Calculated properties

With r2SCAN, we obtain for an O atom (bonded to 3 In; 3.58 Å from the defect) at an O vacancy holding one H (charge -1; as H on metal; the missing O was bonded to 3 In and 1 Ga; nearest metals Ga at 1.6 Å, In at 2.3 Å, In at 2.6 Å, In at 3.0 Å and In at 3.6 Å) in a-InGaO (In:Ga = 3:1) (remark: such values missed their lab check; a learned potential made the glass; it may ionize in a larger cell; metals trap two of the electrons, and in HSE06 such forms are almost never as stable as charge +1; the sign means little, as η is near 1) a NQCC C_Q for ¹⁷O of 4.27 MHz and a η_Q of 0.92. Calculations on the band of the O-H stretch of OH bonded to Hf and Si (one mode per cell) at the reacting site before the step Hf-O-H* + SiCl4 → Hf-O-SiCl3* + HCl (earlier: HfCl4 binds at O-H and loses Cl as HCl, then H2O replaces the grafted group's Cl with OH, releasing HCl (three times)) on Q³ α-cristobalite SiO2(101) surface (4.9 SiOH nm⁻²) (cell covering 1.6 square nanometres) with rev-vdW-DF2 (remark: not checked against measurements) yield an I_IR per cell (E ⊥ surface) of 14 km/mol. Calculations on the gas-phase reaction TaF4(NEtMe) → TaHF4 + MeN=CHMe with PBE0-D3(BJ) yield an absolute wavenumber of the transition state's imaginary normal mode of 353 cm-1, a C-H distance of the breaking bond at the TS of 1.819 Å, a Ta-N distance of the breaking bond at the TS of 2.196 Å and a d(Ta-H) of the forming bond in the transition state of 1.855 Å. With rev-vdW-DF2, we obtain for cyclo-C(CH2CH3)CH2CH2CH2CH2CH2 adsorbed on Ru(10-11) (remark: this method missed its lab check) a formation energy referenced to gas-phase CH4 and H2 of 4.73 eV. With RPBE//rev-vdW-DF2, we obtain for the reaction Mo(PhEt)2* → Mo(cyclo[C(CHCH3)CHCHCHCHCH])(PhEt)* + H* on Mo(110) precovered with 4.6 O per nm² (1.75 nm² cell, PhEt: ethylbenzene) a change in transition-state energy from the clean surface, with both energies relative to the gas of 0.35 eV. Calculations on Al1 As1 [F-43m, #216] (under (111)[11-2] shear, all other stress components relaxed) with PBEsol yield a true shear stress at a shear strain of 1.4% of 0.44 GPa, a true shear stress at a shear strain of 3.5% of 1.05 GPa, a true shear stress at a shear strain of 7% of 1.95 GPa, a true shear stress at a shear strain of 10.5% of 2.71 GPa, a true shear stress at a shear strain of 14% of 3.33 GPa and a true shear stress at a shear strain of 17.5% of 3.83 GPa. With harmonic transition-state theory on RPBE//rev-vdW-DF2, we obtain for the surface reaction (CH3)2NNH2_ads → N(CH3)2_ads + NH2_ads over Cu(111) a base-10 logarithm of the per-site reverse rate constant in s⁻¹ at 300 °C and unit coverages of 3.1 and a log10 of the reactive sticking coefficient at 300 °C of -12.5. Calculations on a parallel bilayer of CdI2-type ZnCl2 on H-MoTe2 in AbA BcA stacking (registry given bottom first, anions in caps, strained to a shared lattice constant a) with r2SCAN+rVV10 (remark: not checked against measurements) yield an interlayer separation measured between the facing planes of atoms of 3.426 Å, an electrostatic potential of the top vacuum region relative to the bottom one of 122.6 mV, a layer-breathing phonon frequency with the layers treated as rigid of 29.9 cm-1 and an electron transfer from the bottom layer to the top layer of -2.50 ×10¹² cm⁻².